ordered Ge0.3125Si0.6875 (space group Cm), neutral V_Ge (site 2 of 5), 32-atom supercell, Ge-rich conditions by AM05 (remark: doubtful: it includes the strain energy of another functional's geometry) => defect formation enthalpy ΔH_f 3.27 eV
Cs2Ga3 (space group Fmmm), neutral V_Cs (18-fold site), 30-site supercell by HSE => calculated gap between the highest occupied and lowest unoccupied levels 0.000 eV
Ba2HgS3 (space group Pnma), O_S (site 1 of 3), 1 of 24 replaced by HSE => calculated largest energy gap near the Fermi level 2.181 eV, calculated gap between the highest occupied and lowest unoccupied levels 2.181 eV
Sr2LiPd4Sb3 (space group P-4m2) by r²SCAN => calculated electronic band gap 0.00 eV
Ta2Nb5 (110) (space group I4/mmm), 9.3-Å-thick slab by HSE => calculated electronic band gap 0.00 eV
Ti2Rh (space group I4/mmm), Sb_Ti, 1 of 18 replaced by rMS-RPBEl => density of electronic states g(E) within roughly 0.4 eV on either side of the Fermi level 0.621 states/eV per atom
IrCuZn6 (space group Pmm2) by r²SCAN => cell parameter a 4.266 Å, b-axis lattice constant 5.308 Å, lattice parameter c 4.750 Å
TiMo4 (10-11) (space group R-3m), 11.0-Å-thick slab by r²SCAN+rVV10 => work function Φ 3.62 eV
Hf4CN3 (space group C2/m), neutral N-on-C antisite, 48-atom cell by HSE => density of electronic states g(E) within roughly 0.4 eV on either side of the Fermi level 0.227 states/eV per atom
ZrCuGa (space group P-6m2), Sc_Zr (site 1 of 2), 1 of 12 replaced by r²SCAN => density of electronic states g(E) within roughly 0.4 eV on either side of the Fermi level 0.413 states/eV per atom
SrMg2In9 (space group P4/mmm), neutral Sr_In (site 3 of 4), 24-site supercell by DFT-LDA => density of electronic states g(E) within roughly 0.4 eV on either side of the Fermi level 0.455 states/eV per atom
BaCaBiBr (10-11) (space group R-3m), 9.0-Å-thick slab by r²SCAN => surface energy σ 0.46 J/m^2
Bi2Ge3O9 (space group P63/m), Cd_Bi, 1 of 4 replaced by optB86b-vdW => total magnetic moment per cell 0.960 Bohr magnetons, largest on-site spin moment 0.135 Bohr magnetons
Au4ZnGe (010) (space group Fddd), 6.7-Å-thick slab by r²SCAN (remark: doubtful: it includes the strain energy of another functional's geometry) => surface energy σ 0.82 J/m^2
ordered PtS0.5Se1.5, nanosheet by DFT-LDA (remark: doubtful) => valence band maximum below the vacuum level 6.14 eV
CuInO3 (11-20) (space group R3m), 10.2-Å-thick slab by GGA-PBEsol (remark: doubtful: the cells may differ in a second way, such as a distortion that only some of them made, so their differences needn't come from the stated change) => surface energy σ 0.73 J/m^2
MgLaSc2Pd4 (space group R-3m), Ta_Sc, 1 of 8 replaced by r²SCAN => energy of substitution 1.90 eV
Pd5AuIn4 (space group P4/mmm), Cu_Au, 1 of 4 replaced by GAM (remark: doubtful: it includes the strain energy of another functional's geometry) => energy of substitution 0.18 eV
PdPtSb2 (space group P-3m1) by rev-vdW-DF2 => density of electronic states g(E) within roughly 0.4 eV on either side of the Fermi level 0.512 states/eV per atom
InAl3As2Sb2 (11-20) (space group R3m), 10.6-Å-thick slab by MS-PBEl (remark: doubtful: it includes the strain energy of another functional's geometry) => surface energy σ 0.54 J/m^2
CaRh3Ga2 (space group P6/mmm), neutral V_Ga, 36-site supercell by r²SCAN+D3(BJ)-ATM => density of electronic states g(E) within roughly 0.4 eV on either side of the Fermi level 0.566 states/eV per atom
Pd2Au3Cu (space group C2/m), neutral V_Pd (site 3 of 3), 36-atom cell, chemical potentials of the pure elements by SevenNet-0 (machine-learned potential) => defect formation enthalpy ΔH_f 0.73 eV
SrCa2Zn2 (100) (space group Cmmm), 8.8-Å-thick slab by r²SCAN => work function Φ 2.75 eV
Fe3Pt13 (space group Amm2) by DFT-LDA => density of electronic states g(E) within roughly 0.4 eV on either side of the Fermi level 1.107 states/eV per atom, spin polarization ratio near the Fermi energy -14.19 %, largest on-site spin moment 3.162 Bohr magnetons
MgLa2Ge2 (space group P4/mbm), neutral V_Mg, 30-site supercell by HSE => density of electronic states g(E) within roughly 0.4 eV on either side of the Fermi level 0.353 states/eV per atom
Zr3ZnO (space group Cmcm) by BEEF-vdW => calculated electronic band gap 0.00 eV
HfTi2SnS8 (space group P3m1), neutral S vacancy (site 6 of 8), 36-atom cell by r²SCAN+D3(BJ) (remark: doubtful: the moment doesn't fit the electron count, so bands are partly filled on this k-mesh) => total magnetic moment per cell 1.728 Bohr magnetons, largest on-site spin moment 0.564 Bohr magnetons
HfZrCu3 (010) (space group Cmcm), 12.6-Å-thick slab by r²SCAN => average nearest-neighbor distance 2.561 Å, film thickness (nucleus to nucleus) 10.30 Å, minimum interatomic distance 2.414 Å
MgNbOsGa (space group F-43m) by GGA-PBEsol => calculated minimum direct band gap 0.885 eV
AmO2 (space group Fm-3m), neutral V_Am, 24-atom supercell, Am-rich conditions by r²SCAN (remark: doubtful: it includes the strain energy of another functional's geometry) => defect formation enthalpy ΔH_f 11.08 eV
RhPtAl2 (space group P4/mmm) by SCAN => density of electronic states g(E) within roughly 0.4 eV on either side of the Fermi level 0.260 states/eV per atom
Ba5Ta4O15 (space group P-3m1), Re_Ta (3-fold site), 1 of 4 replaced by HSE => total magnetic moment per cell 2 Bohr magnetons, largest on-site spin moment 1.483 Bohr magnetons